Mn3Ta in Fm-3m, #225, j: 1.05, double counting: fixed, bands: r2scan, kelvin: 600, wavelength: 5000
functional: r²SCAN+DMFT at 600 K with J = 1.05 eV and a fixed double counting, paramagnetic, from the conductivity under 0.5 eV
plasma energy ħω_p from σ_1(ω) below 0.5 eV in dynamical mean-field theory: 4.36 eV

Co16Zn7Zr6 in Fm-3m, #225
functional: r²SCAN+DMFT at 600 K with a fixed double counting, paramagnetic, from the conductivity under 0.5 eV
plasma energy ħω_p from σ_1(ω) below 0.5 eV in dynamical mean-field theory: 3.72 eV

K2NiF4-type Ba2O4Ru in I4/mmm, #139
functional: r²SCAN+DMFT at 600 K with no U on the anions, paramagnetic, from the conductivity under 0.5 eV
plasma energy ħω_p from σ_1(ω) below 0.5 eV in dynamical mean-field theory: 2.54 eV

HfN5Ti5 in Cm, #8, double counting: following, bands: r2scan, kelvin: 600, wavelength: 5000
functional: r²SCAN+DMFT at 600 K with no U on the anions, paramagnetic, from the conductivity under 0.5 eV
plasma energy ħω_p from σ_1(ω) below 0.5 eV in dynamical mean-field theory: 4.19 eV

Fe4Mn in Fmmm, #69
functional: r²SCAN+DMFT at 600 K with a fixed double counting, paramagnetic, from the conductivity under 0.5 eV
plasma energy ħω_p from σ_1(ω) below 0.5 eV in dynamical mean-field theory: 5.24 eV

AlMnNi2 in Fm-3m, #225
functional: r²SCAN+DMFT at 600 K with a fixed double counting, paramagnetic, from the conductivity under 0.5 eV
plasma energy ħω_p from σ_1(ω) below 0.5 eV in dynamical mean-field theory: 4.36 eV

Fe2Ga3Mn4 in I4/mmm, #139, double counting: fixed, bands: r2scan, kelvin: 600, wavelength: 5000
functional: r²SCAN+DMFT at 600 K with a fixed double counting, paramagnetic, from the conductivity under 0.5 eV
plasma energy ħω_p from σ_1(ω) below 0.5 eV in dynamical mean-field theory: 3.79 eV

B4Fe4Pr in P42/n, #86
functional: r²SCAN+DMFT at 600 K with a fixed double counting, paramagnetic, from the conductivity under 0.5 eV
plasma energy ħω_p from σ_1(ω) below 0.5 eV in dynamical mean-field theory: 2.69 eV